Formula	Case	Functional	Remark	Mean initial-state Zn 2p binding energy shift of 3 atoms at 3.2 Å from the defect centre, relative to the pristine crystal [eV]	Mean initial-state Zn 2p binding energy shift of 6 atoms at 3.4 Å from the defect centre, relative to the pristine crystal [eV]	Zn 2p binding energy shift relative to defect-free bulk in the initial-state approximation (single atom 3.5 Å from the defect centre) [eV]	Zn 2p binding energy shift relative to defect-free bulk in the initial-state approximation (single atom 5.3 Å from the defect centre) [eV]
wurtzite ZnO	bismuth-for-zinc substitution (BiZn), net charge +3 e	r2SCAN meta-GGA	such values missed their lab check, which had only other elements	1.66	1.32	1.32	1.82